We ran PET-OMat-S (machine-learned potential) on Rb [Fm-3m] and found that its total energy with respect to the body-centered cubic phase is -2.71 meV/atom.
We ran WC on Na [P63/mmc] (remark: doubtful: it includes the strain energy of another functional's geometry) and found that its total energy with respect to the body-centered cubic phase is 0.08 meV/atom.